formula	system	functional	remark	absolute IR intensity A per cell (E-field perpendicular to the surface) [km/mol]
α-quartz SiO2(10-10) with 7.6 vicinal silanols per nm²	band of the O-H stretch of hydrogen-bonded OH bonded to Si (5 modes per cell), computational cell 1.3 nm² in area	r2SCAN+rVV10	not checked against measurements	3.1
H-passivated Si(111) surface with one H bonded to each top-layer Si	band of the bend of SiH bonded to three Si (6 modes per cell) at the reacting site after the step Si-H* + MoO2Cl2 → Si-MoO2Cl* + HCl, computational cell 1.2 nm² in area	rev-vdW-DF2	not checked against measurements; the product may have lower forms	0.3
β-Si3N4(0001) with 6.0 OH and 6.0 NH per nm²	band of the bend of OH bonded to Si (mixed with the bend of NH bonded to two Si; motion of the slab's own bonds; 9 modes per cell), 1.5 nm² cell	r2SCAN+rVV10	not checked against measurements	250